Computed values

According to r²SCAN+rVV10, a top Ca atom (originally bonded to 7 F) carrying 1 H (the surface has 1 F fewer) on CaF2(111) surface (1.52 nm² supercell) has a Bader charge of the Ca atom of 1.68 e, an outward displacement of the Ca atom of 0.00 Å, a length of the Ca atom's shortest bond to the surface of 2.33 Å and a number of the Ca atom's remaining bonds to the surface of 6.